BaSn2O2(OH)2 (P2_1/m, monoclinic)
functional: the RPA on parting layers (on PBEsol's orbitals, with r²SCAN+rVV10's spacing and relaxation)
RPA interlayer binding energy: 24.5 meV/Å²

LiPH2Se2 (C2/m)
functional: the RPA on parting layers (on PBEsol's orbitals, with r²SCAN+D4's spacing and relaxation)
RPA interlayer binding energy: 12.5 meV/Å²

2H-tungsten diselenide
functional: the RPA on parting layers (on PBEsol's orbitals, with r²SCAN+D4's spacing and relaxation)
RPA interlayer binding energy: 21.1 meV/Å²

BiScTe3 (R3m)
functional: the RPA on parting layers (on PBEsol's orbitals, with r²SCAN+rVV10's spacing and relaxation)
RPA interlayer binding energy: 20.3 meV/Å²

Y2CI2 (P-3m1, trigonal)
functional: the RPA on parting layers (on PBEsol's orbitals, with r²SCAN+rVV10's spacing and relaxation)
RPA interlayer binding energy: 11.1 meV/Å²

BiSnO2Br (I4mm)
functional: the RPA on parting layers (on PBEsol's orbitals, with r²SCAN+rVV10's spacing and relaxation)
RPA interlayer binding energy: 23.9 meV/Å²

AlTeBr (Pnnm, orthorhombic)
functional: the RPA on parting layers (on PBEsol's orbitals, with r²SCAN+rVV10's spacing and relaxation)
RPA interlayer binding energy: 9.8 meV/Å²

Li2CeCl6 (P-31m, trigonal)
functional: the RPA on parting layers (on PBEsol's orbitals, with r²SCAN+rVV10's spacing and relaxation)
RPA interlayer binding energy: 9.1 meV/Å²

Mg2In2S5 (P-3m1, trigonal)
functional: the RPA on parting layers (on PBEsol's orbitals, with r²SCAN+rVV10's spacing and relaxation)
RPA interlayer binding energy: 13.5 meV/Å²

TbBiTe3 (R3m)
functional: the RPA on parting layers (on PBEsol's orbitals, with r²SCAN+D4's spacing and relaxation)
RPA interlayer binding energy: 18.7 meV/Å²

MoTeSe (P-3m1, trigonal)
functional: the RPA on parting layers (on PBEsol's orbitals, with optB86b-vdW's spacing and relaxation)
RPA interlayer binding energy: 22.0 meV/Å²

AsSe2 (C2, monoclinic)
functional: the RPA on parting layers (on PBEsol's orbitals, with r²SCAN+D4's spacing and relaxation)
RPA interlayer binding energy: 16.8 meV/Å²